According to r2SCAN+rVV10, an unsupported (-111) nanosheet comprising 6 cationic layers of m-ZrO2 (P21/c) (bare, 1 Si_Zr per 44 Å² cell, dopants in the surface cation layer) (remark: not checked against measurements) has an average bond-vector distortion on doping, cation layer 1 counted from the dopant side of 0.62 angstrom, an average bond-vector distortion on doping, cation layer 2 counted from the dopant side of 0.12 angstrom, an average bond-vector distortion on doping, cation layer 3 counted from the dopant side of 0.05 angstrom, an average bond-vector distortion on doping, cation layer 4 counted from the dopant side of 0.02 angstrom, an average bond-vector distortion on doping, cation layer 5 counted from the dopant side of 0.01 angstrom and an average bond-vector distortion on doping, cation layer 6 counted from the dopant side of 0.01 angstrom.
At the r2SCAN+rVV10 level, a slab model of the tetragonal HfO2 (101) surface (P42/nmc, free-standing, 6 cation layers) (indexed on a 3.6 × 3.6 × 5.2 Å cell, with 2 H2O taken up on each face, doped with 2 N for O and 1 O vacancy per 45 Å² cell, dopants in the outermost cation layer at the face with the lower vacuum level before doping) (remark: not checked against measurements; the doped film is only metastable; sensitive to the arrangement of H) shows a dopant-induced mean bond-vector change of cation layer 1 (layers counted from the face with the higher vacuum level prior to doping) of 0.02 angstrom, a dopant-induced mean bond-vector change of cation layer 2 (layers counted from the face with the higher vacuum level prior to doping) of 0.11 angstrom, a dopant-induced mean bond-vector change of cation layer 3 (layers counted from the face with the higher vacuum level prior to doping) of 0.30 angstrom, a dopant-induced mean bond-vector change of cation layer 4 (layers counted from the face with the higher vacuum level prior to doping) of 0.46 angstrom, a dopant-induced mean bond-vector change of cation layer 5 (layers counted from the face with the higher vacuum level prior to doping) of 0.57 angstrom and a dopant-induced mean bond-vector change of cation layer 6 (layers counted from the face with the higher vacuum level prior to doping) of 0.72 angstrom.
At the r2SCAN+rVV10 level, a free-standing (111) film of 6 cation layers cut from monoclinic (P21/c) ZrO2 (bare, doped with 2 La for Zr and 1 O vacancy per 49 Å² cell, dopants in the outermost cation layer) (remark: not checked against measurements) shows an average bond-vector distortion on doping, cation layer 1 counted from the dopant side of 0.53 angstrom, an average bond-vector distortion on doping, cation layer 2 counted from the dopant side of 0.24 angstrom, an average bond-vector distortion on doping, cation layer 3 counted from the dopant side of 0.06 angstrom, an average bond-vector distortion on doping, cation layer 4 counted from the dopant side of 0.02 angstrom, an average bond-vector distortion on doping, cation layer 5 counted from the dopant side of 0.01 angstrom and an average bond-vector distortion on doping, cation layer 6 counted from the dopant side of 0.00 angstrom.
According to r2SCAN+rVV10, a free-standing (-111) film of 6 cation layers cut from monoclinic (P21/c) HfO2 (2×1 cell, bare, doped with 1 Si for Hf per 87 Å² cell, dopants in the middle layers) (remark: not checked against measurements) has a mean change on doping in the bond vectors of cation layer 1, counted from the surface, mean of both faces of 0.04 angstrom, a mean change on doping in the bond vectors of cation layer 2, counted from the surface, mean of both faces of 0.07 angstrom and a mean change on doping in the bond vectors of cation layer 3, counted from the surface, mean of both faces of 0.14 angstrom.
According to r2SCAN+rVV10, a freestanding (100)-oriented ZrO2 thin film 6 cation layers thick, cut from the ferroelectric orthorhombic Pca2_1 phase (polar axis [001], bare (1×2) slab, 2 Sc on Zr sites and 1 oxygen vacancy per 51 Å², dopants in the 2nd cation layer) (remark: not checked against measurements; includes a move of the O vacancy to the surface) has an average bond-vector distortion on doping, cation layer 1 counted from the dopant side of 0.57 angstrom, an average bond-vector distortion on doping, cation layer 2 counted from the dopant side of 0.38 angstrom, an average bond-vector distortion on doping, cation layer 3 counted from the dopant side of 0.12 angstrom, an average bond-vector distortion on doping, cation layer 4 counted from the dopant side of 0.04 angstrom, an average bond-vector distortion on doping, cation layer 5 counted from the dopant side of 0.02 angstrom and an average bond-vector distortion on doping, cation layer 6 counted from the dopant side of 0.01 angstrom.
According to r2SCAN+rVV10, a free-standing (010) film of 6 cation layers cut from polar orthorhombic (Pca21) Hf0.5Zr0.5O2 (polar axis c, Hf and Zr in alternate planes, 2×1 cell, bare, doped with 2 N for O and 1 O vacancy per 53 Å² cell, dopants in the second cation layer) (remark: not checked against measurements) has an average bond-vector distortion on doping, cation layer 1 counted from the dopant side of 0.28 angstrom, an average bond-vector distortion on doping, cation layer 2 counted from the dopant side of 0.75 angstrom, an average bond-vector distortion on doping, cation layer 3 counted from the dopant side of 0.71 angstrom, an average bond-vector distortion on doping, cation layer 4 counted from the dopant side of 0.11 angstrom, an average bond-vector distortion on doping, cation layer 5 counted from the dopant side of 0.04 angstrom and an average bond-vector distortion on doping, cation layer 6 counted from the dopant side of 0.02 angstrom.
According to r2SCAN+rVV10, an unsupported (111) nanosheet comprising 6 cationic layers of m-Hf0.5Zr0.5O2 (P21/c) (Hf/Zr alternate-plane ordering, clean, 1 Sr-for-Hf substitution and 1 V_O per 49 Å² surface unit cell, dopants in the subsurface cation plane (second from the surface)) (remark: not checked against measurements) has an average bond-vector distortion on doping, cation layer 1 counted from the dopant side of 0.50 angstrom, an average bond-vector distortion on doping, cation layer 2 counted from the dopant side of 0.41 angstrom, an average bond-vector distortion on doping, cation layer 3 counted from the dopant side of 0.11 angstrom, an average bond-vector distortion on doping, cation layer 4 counted from the dopant side of 0.05 angstrom, an average bond-vector distortion on doping, cation layer 5 counted from the dopant side of 0.02 angstrom and an average bond-vector distortion on doping, cation layer 6 counted from the dopant side of 0.01 angstrom.
At the r2SCAN+rVV10 level, an unsupported (-111) nanosheet comprising 6 cationic layers of m-HfO2 (P21/c) (1 Hf replaced by Ba in the middle of the film, with 1 O vacancy, per 44 Å² cell, no adsorbates) (remark: not checked against measurements) shows a mean change on doping in the bond vectors of cation layer 1, counted from the surface, mean of both faces of 0.02 angstrom, a mean change on doping in the bond vectors of cation layer 2, counted from the surface, mean of both faces of 0.06 angstrom and a mean change on doping in the bond vectors of cation layer 3, counted from the surface, mean of both faces of 0.36 angstrom.